Calculated properties

| Compound | Case | Functional | Remark | Average scandium Born charge along a [e] | ⟨Z*_bb⟩ of Sc [e] | ⟨Z*_cc⟩ of Sc [e] | Average oxygen Born charge along a [e] | ⟨Z*_bb⟩ of O [e] | ⟨Z*_cc⟩ of O [e] |
|---|---|---|---|---|---|---|---|---|---|
| defective SrZrO3 in the perovskite structure with 1 O vacancy and 2 Zr-site Sc per 8 f.u. | unstressed, most stable arrangement identified, Pm space group, pseudo-cubic notation with a ≤ b ≤ c | PBEsol on r2SCAN+rVV10 geometries | not checked against measurements | 2.80 | 4.45 | 4.50 | -2.66 | -2.74 | -2.75 |